PBE+D3(BJ) predicts that Sb₂AsPF (C2/m) (ε_biax = +2% in the (001) plane, all other strains zero) has a ⟨d_NN⟩ of 2.373 Å, a minimum first-shell coordination distance d_min of As of 2.482 Å and a maximum distance from As to its first-shell neighbors of 2.734 Å. DFT-PBEsol predicts that LaYAl₂O₆ (Imm2) (+3.6% shear deformation between [001] and [100]) has a ⟨d_NN⟩ of 1.977 Å, a minimum first-shell coordination distance d_min of La of 2.342 Å and a maximum distance from La to its first-shell neighbors of 2.981 Å. DFT-r2SCAN predicts that Pb3GeSn2 (Imm2) (+4.5% biaxial strain in the (010) plane, other dimensions held) has a ⟨d_NN⟩ of 2.888 Å, a minimum first-shell coordination distance d_min of Sn of 2.996 Å and a maximum distance from Sn to its first-shell neighbors of 3.014 Å. DFT-PBEsol predicts that hexagonal lanthanum oxide (P3̄m1) (+2.25% shear deformation between [11̄00] and [112̄0]) has a ⟨d_NN⟩ of 2.411 Å, a minimum first-shell coordination distance d_min of O of 2.347 Å and a maximum distance from O to its first-shell neighbors of 2.728 Å. DFT-r2SCAN predicts that ordered Hf₀.₆Zr₀.₄N (Immm) (ε_biax = +2% in the (100) plane, all other strains zero) has a ⟨d_NN⟩ of 2.277 Å, a minimum first-shell coordination distance d_min of N of 2.254 Å and a maximum distance from N to its first-shell neighbors of 2.342 Å. DFT (LDA) predicts that InAl2P3 (P3m1) (on the lattice of InAl2As3) has a ⟨d_NN⟩ of 2.459 Å and a ⟨d_NN⟩ (P site, 4-fold coordination) of 2.502 Å. DFT-r2SCAN gives ordered Ta₀.₅Nb₀.₅As₀.₅P₀.₅ (Cm) ([010] axis strained by +2.4%, remaining dimensions unchanged) a ⟨d_NN⟩ of 2.575 Å, a minimum first-shell coordination distance d_min of P of 2.530 Å and a maximum distance from P to its first-shell neighbors of 2.588 Å. DFT-PBE predicts that a sheet of GaAsSe2Te has a ⟨d_NN⟩ of 2.674 Å, a distance between the outermost atomic planes of 6.519 Å, a lattice parameter a of 3.890 Å and a ⟨d_NN⟩ (Ga site, 3-fold coordination) of 2.556 Å. DFT-PBE gives ordered In₀.₇₅Ga₀.₂₅P₀.₅As₀.₅ (P4̄m2) (+1.5% shear deformation between [100] and [001]) a ⟨d_NN⟩ of 2.554 Å, a minimum first-shell coordination distance d_min of P of 2.577 Å and a maximum distance from P to its first-shell neighbors of 2.590 Å. DFT-PBE predicts that RhPtPb₄ (I422) (+4.5% shear deformation between [001] and [110]) has a ⟨d_NN⟩ of 2.947 Å, a minimum first-shell coordination distance d_min of Pb of 2.933 Å and a maximum distance from Pb to its first-shell neighbors of 3.789 Å. DFT (LDA) predicts that Ag₃TaSb₂O₉ (P3̄m1) (in the Na₃TaSb₂O₉ lattice) has a ⟨d_NN⟩ of 2.104 Å and a ⟨d_NN⟩ (Ag site, 12-fold coordination) of 2.749 Å. rev-vdW-DF2 predicts that CdSiAsCl (P3m1) (in the CdSiPCl lattice) has a ⟨d_NN⟩ of 2.495 Å and a mean first-shell distance at the As site of 2.473 Å. DFT-PBEsol gives CoPtSi₄ (P4/mmm) (in the CoNiSi₄ lattice) a ⟨d_NN⟩ of 2.272 Å and a ⟨d_NN⟩ (Pt site, 8-fold coordination) of 2.383 Å. DFT-r2SCAN predicts that C15b MgCu₄Sn ([110] axis strained by +2%, remaining dimensions unchanged) has a ⟨d_NN⟩ of 2.609 Å, a minimum first-shell coordination distance d_min of Sn of 2.895 Å and a maximum distance from Sn to its first-shell neighbors of 3.060 Å. PBE+D3(BJ) predicts that NiPS₃ (nickel phosphorus trisulfide) (C2/m) ([100] axis strained by +1%, remaining dimensions unchanged) has a ⟨d_NN⟩ of 2.116 Å, a minimum first-shell coordination distance d_min of S of 2.041 Å and a maximum distance from S to its first-shell neighbors of 2.047 Å. DFT-r2SCAN predicts that Cr2In (I4/mmm) (+3.6% shear strain between [100] and [001]) has a ⟨d_NN⟩ of 2.485 Å, a minimum first-shell coordination distance d_min of Cr of 2.333 Å and a maximum distance from Cr to its first-shell neighbors of 2.423 Å. DFT-PBEsol predicts that TiMoP (Pmn2₁) (ε_biax = +2.4% in the (001) plane, all other strains zero) has a ⟨d_NN⟩ of 2.468 Å, a minimum first-shell coordination distance d_min of Ti of 2.429 Å and a maximum distance from Ti to its first-shell neighbors of 2.819 Å. DFT-PBEsol predicts that NaH₂As₃O₉ (P1̄) (ε_biax = +1% in the (001) plane, all other strains zero) has a ⟨d_NN⟩ of 1.569 Å, a minimum first-shell coordination distance d_min of O of 1.008 Å and a maximum distance from O to its first-shell neighbors of 1.868 Å. DFT-PBEsol gives Ir₂Pd (I4/mmm) (ε_biax = +1.6% in the (001) plane, all other strains zero) a ⟨d_NN⟩ of 2.689 Å, a minimum first-shell coordination distance d_min of Pd of 2.764 Å and a maximum distance from Pd to its first-shell neighbors of 2.791 Å. DFT-PBEsol gives K2TaNbO6 (P4/mmm) (+2% biaxial strain in the (001) plane, other dimensions held) a ⟨d_NN⟩ of 2.179 Å, a minimum first-shell coordination distance d_min of Nb of 1.992 Å and a maximum distance from Nb to its first-shell neighbors of 2.034 Å. DFT-PBEsol gives a 2D sheet of ordered SnGePI₀.₅Br₀.₅ (-1.5% equibiaxial in-plane strain) a ⟨d_NN⟩ of 2.602 Å, a distance between the outermost atomic planes of 9.277 Å, a minimum first-shell coordination distance d_min of P of 2.385 Å and a maximum distance from P to its first-shell neighbors of 2.704 Å. PBE+D3(BJ) gives ZrPt3Se8 (P2/m) (+1.6% biaxial strain in the (001) plane, other dimensions held) a ⟨d_NN⟩ of 2.562 Å, a minimum first-shell coordination distance d_min of Zr of 2.702 Å and a maximum distance from Zr to its first-shell neighbors of 2.710 Å. rev-vdW-DF2 predicts that ordered TiS₀.₂₅Te₁.₇₅ (Pm) (in the Mo₄STe₇ lattice) has a ⟨d_NN⟩ of 2.657 Å and a ⟨d_NN⟩ (Ti site, 6-fold coordination) of 2.715 Å. DFT-PBE predicts that Pb2ZrNbO6 (Fm-3m) (+0.75% shear strain between [110] and [001]) has a ⟨d_NN⟩ of 2.195 Å, a minimum first-shell coordination distance d_min of Pb of 2.849 Å and a maximum distance from Pb to its first-shell neighbors of 2.989 Å.